DFT results

SnSb (space group P4/mmm), +1.5% uniaxial strain along [110], other dimensions held
functional: PBE
average nearest-neighbor distance ⟨d<sub>NN</sub>⟩: 3.110 angstrom
distance from antimony to the closest atom in its first coordination shell: 3.110 angstrom
distance from antimony to the furthest atom in its first coordination sphere: 3.115 angstrom

PtZnGe2 (space group P-3m1), on the lattice of PtZnSn2
functional: LDA
average nearest-neighbor distance ⟨d<sub>NN</sub>⟩: 2.597 angstrom
mean bond length between the Ge site and its 6 nearest neighbours: 2.794 angstrom

trigonal Al2 Ga1 (space group P-3m1), +4.5% [1-100]/[0001] shear strain
functional: PBEsol
average nearest-neighbor distance ⟨d<sub>NN</sub>⟩: 2.838 angstrom
distance from gallium to the closest atom in its first coordination shell: 2.842 angstrom
distance from gallium to the furthest atom in its first coordination sphere: 3.348 angstrom

ordered Hf<sub>0.5</sub>Ti<sub>0.5</sub>Te<sub>3</sub>, nanosheet
functional: PBEsol
average nearest-neighbor distance ⟨d<sub>NN</sub>⟩: 2.849 angstrom
thickness d from the bottommost to the topmost atom: 6.543 angstrom
a: 3.763 angstrom
unit-cell edge length b: 5.870 angstrom
average Te-site bond length (first coordination sphere): 2.951 angstrom

NaSbO3 (space group R-3), on the lattice of AgSbO3
functional: PBE
average nearest-neighbor distance ⟨d<sub>NN</sub>⟩: 2.098 angstrom
mean bond length between the Na site and its 3 nearest neighbours: 2.381 angstrom

rutile SnO2 (space group P42/mnm), +3% biaxial strain in the (001) plane, other dimensions held
functional: PBE
average nearest-neighbor distance ⟨d<sub>NN</sub>⟩: 2.104 angstrom
distance from oxygen to the closest atom in its first coordination shell: 2.104 angstrom
distance from oxygen to the furthest atom in its first coordination sphere: 2.166 angstrom

monoclinic Bi1 S4 Sb1 Tl2 (space group C2/m), +3% [100]/[010] shear strain
functional: PBEsol
average nearest-neighbor distance ⟨d<sub>NN</sub>⟩: 2.836 angstrom
distance from sulfur to the closest atom in its first coordination shell: 2.753 angstrom
distance from sulfur to the furthest atom in its first coordination sphere: 3.188 angstrom

hexagonal Al1 Ga1 In2 O6 (space group P-6m2), +3% uniaxial deformation along [0001], cell otherwise fixed
functional: PBE
average nearest-neighbor distance ⟨d<sub>NN</sub>⟩: 2.012 angstrom
distance from indium to the closest atom in its first coordination shell: 2.223 angstrom
distance from indium to the furthest atom in its first coordination sphere: 2.224 angstrom

tetragonal Cr1 N2 Zr1 (space group P4/mmm), +2.25% (001) biaxial strain, out-of-plane dimension fixed
functional: PBEsol
average nearest-neighbor distance ⟨d<sub>NN</sub>⟩: 2.174 angstrom
distance from nitrogen to the closest atom in its first coordination shell: 2.174 angstrom
distance from nitrogen to the furthest atom in its first coordination sphere: 2.246 angstrom

tetragonal N2 Ru1 Zr1 (space group P4/mmm), same cell size and shape as ZrCrN<sub>2</sub>
functional: PBEsol
average nearest-neighbor distance ⟨d<sub>NN</sub>⟩: 2.177 angstrom
mean bond length between the Ru site and its 6 nearest neighbours: 2.192 angstrom

cubic Cr3 Pb1 (space group Pm-3n), same cell size and shape as Cr<sub>3</sub>Ga
functional: PBEsol
average nearest-neighbor distance ⟨d<sub>NN</sub>⟩: 2.334 angstrom
mean bond length between the Pb site and its 12 nearest neighbours: 2.535 angstrom

Re1 S4 Ta1, nanosheet
functional: LDA
average nearest-neighbor distance ⟨d<sub>NN</sub>⟩: 2.384 angstrom
thickness d from the bottommost to the topmost atom: 3.176 angstrom
a: 3.155 angstrom
unit-cell edge length b: 5.461 angstrom
mean bond length between the Ta site and its 6 nearest neighbours: 2.427 angstrom

Ga3Al3AsP5 (space group P1), +4.5% shear strain between [100] and [001]
functional: PBE
average nearest-neighbor distance ⟨d<sub>NN</sub>⟩: 2.375 angstrom
distance from phosphorus to the closest atom in its first coordination shell: 2.359 angstrom
distance from phosphorus to the furthest atom in its first coordination sphere: 2.428 angstrom

MnAu2 (space group I4/mmm), +2.4% biaxial strain in the (001) plane, other dimensions held
functional: PBEsol
average nearest-neighbor distance ⟨d<sub>NN</sub>⟩: 2.792 angstrom
distance from gold to the closest atom in its first coordination shell: 2.792 angstrom
distance from gold to the furthest atom in its first coordination sphere: 2.929 angstrom

monoclinic Al5 In1 (space group P2/m), same cell size and shape as CdAl<sub>5</sub>
functional: PBE
average nearest-neighbor distance ⟨d<sub>NN</sub>⟩: 2.829 angstrom
mean bond length between the In site and its 12 nearest neighbours: 2.974 angstrom

trigonal Hf1 Mo1 Se3 Te1 (space group P3m1), +3.38% [11-20]/[0001] shear strain
functional: r2SCAN+rVV10
average nearest-neighbor distance ⟨d<sub>NN</sub>⟩: 2.636 angstrom
distance from tellurium to the closest atom in its first coordination shell: 2.870 angstrom
distance from tellurium to the furthest atom in its first coordination sphere: 2.879 angstrom

ordered W<sub>0.5</sub>Mo<sub>0.5</sub>Te<sub>2</sub>, nanosheet, +0.8% in-plane biaxial strain
functional: PBEsol
average nearest-neighbor distance ⟨d<sub>NN</sub>⟩: 2.711 angstrom
thickness d from the bottommost to the topmost atom: 3.591 angstrom
distance from tellurium to the closest atom in its first coordination shell: 2.710 angstrom
distance from tellurium to the furthest atom in its first coordination sphere: 2.715 angstrom

rhombohedral C1 N1 Ta1 Ti1 (space group R3m), same cell size and shape as TiWCN
functional: PBE
average nearest-neighbor distance ⟨d<sub>NN</sub>⟩: 2.145 angstrom
mean bond length between the Ta site and its 6 nearest neighbours: 2.185 angstrom

monoclinic Cu5 Ni2 (space group C2/m), +3.6% (001) biaxial strain, out-of-plane dimension fixed
functional: PBEsol
average nearest-neighbor distance ⟨d<sub>NN</sub>⟩: 2.514 angstrom
distance from copper to the closest atom in its first coordination shell: 2.512 angstrom
distance from copper to the furthest atom in its first coordination sphere: 2.592 angstrom

Mo2 Re2 S10 W1, nanosheet, +2.4% in-plane biaxial strain
functional: PBE
average nearest-neighbor distance ⟨d<sub>NN</sub>⟩: 2.406 angstrom
thickness d from the bottommost to the topmost atom: 3.143 angstrom
distance from rhenium to the closest atom in its first coordination shell: 2.370 angstrom
distance from rhenium to the furthest atom in its first coordination sphere: 2.502 angstrom

As1 Ge1 Se1, nanosheet, +2% in-plane biaxial strain
functional: PBEsol
average nearest-neighbor distance ⟨d<sub>NN</sub>⟩: 2.410 angstrom
thickness d from the bottommost to the topmost atom: 3.374 angstrom
distance from selenium to the closest atom in its first coordination shell: 2.376 angstrom
distance from selenium to the furthest atom in its first coordination sphere: 2.394 angstrom

Re2 S4 Se2 V1, nanosheet
functional: PBEsol
average nearest-neighbor distance ⟨d<sub>NN</sub>⟩: 2.372 angstrom
thickness d from the bottommost to the topmost atom: 3.221 angstrom
a: 3.130 angstrom
unit-cell edge length b: 16.66 angstrom
mean bond length between the Re site and its 6 nearest neighbours: 2.411 angstrom

monoclinic Ag<sub>2</sub>CO<sub>3</sub>, -2.4% uniaxial deformation along [010], cell otherwise fixed
functional: r²SCAN
average nearest-neighbor distance ⟨d<sub>NN</sub>⟩: 1.591 angstrom
distance from oxygen to the closest atom in its first coordination shell: 1.284 angstrom
distance from oxygen to the furthest atom in its first coordination sphere: 1.300 angstrom

wurtzite InP, +2.25% [11-20]/[1-100] shear strain
functional: PBE
average nearest-neighbor distance ⟨d<sub>NN</sub>⟩: 2.572 angstrom
distance from phosphorus to the closest atom in its first coordination shell: 2.572 angstrom
distance from phosphorus to the furthest atom in its first coordination sphere: 2.586 angstrom

orthorhombic B2 Mn2 Ti1 V1 (space group Fmm2), +3% [010]/[100] shear strain
functional: PBEsol
average nearest-neighbor distance ⟨d<sub>NN</sub>⟩: 2.179 angstrom
distance from vanadium to the closest atom in its first coordination shell: 2.207 angstrom
distance from vanadium to the furthest atom in its first coordination sphere: 2.826 angstrom

Sr3Nb2TiO9 (space group P-3m1), +1.5% uniaxial strain along [0001], other dimensions held
functional: PBEsol
average nearest-neighbor distance ⟨d<sub>NN</sub>⟩: 2.156 angstrom
distance from oxygen to the closest atom in its first coordination shell: 1.984 angstrom
distance from oxygen to the furthest atom in its first coordination sphere: 2.018 angstrom

rhombohedral ordered Ga<sub>0.5</sub>Al<sub>0.5</sub>P (space group R3m), same cell size and shape as GaAlAs<sub>2</sub>
functional: PBEsol
average nearest-neighbor distance ⟨d<sub>NN</sub>⟩: 2.455 angstrom
mean bond length between the P site and its 4 nearest neighbours: 2.456 angstrom

antimonselite (Sb<sub>2</sub>Se<sub>3</sub>), +3% (100) biaxial strain, out-of-plane dimension fixed
functional: r2SCAN+D3(BJ)
average nearest-neighbor distance ⟨d<sub>NN</sub>⟩: 2.636 angstrom
distance from selenium to the closest atom in its first coordination shell: 2.592 angstrom
distance from selenium to the furthest atom in its first coordination sphere: 2.838 angstrom

tetragonal Ba1 Ca1 O6 Ru2 (space group P4/mmm), same cell size and shape as BaCaSn<sub>2</sub>O<sub>6</sub>
functional: PBEsol
average nearest-neighbor distance ⟨d<sub>NN</sub>⟩: 2.188 angstrom
mean bond length between the Ru site and its 6 nearest neighbours: 2.040 angstrom

tetragonal Au1 La2 Mn3 Si4 (space group P-4m2), +1.5% (001) biaxial strain, out-of-plane dimension fixed
functional: LDA
average nearest-neighbor distance ⟨d<sub>NN</sub>⟩: 2.562 angstrom
distance from silicon to the closest atom in its first coordination shell: 2.343 angstrom
distance from silicon to the furthest atom in its first coordination sphere: 2.593 angstrom

Bi1 S3 Sb3 Te3, nanosheet, +3% in-plane biaxial strain
functional: PBE
average nearest-neighbor distance ⟨d<sub>NN</sub>⟩: 2.813 angstrom
thickness d from the bottommost to the topmost atom: 6.945 angstrom
distance from bismuth to the closest atom in its first coordination shell: 2.892 angstrom
distance from bismuth to the furthest atom in its first coordination sphere: 3.114 angstrom

Sn5S3Se7 (space group Cm), +4.5% shear strain between [010] and [100]
functional: PBE+D3(BJ)
average nearest-neighbor distance ⟨d<sub>NN</sub>⟩: 2.650 angstrom
distance from selenium to the closest atom in its first coordination shell: 2.687 angstrom
distance from selenium to the furthest atom in its first coordination sphere: 2.758 angstrom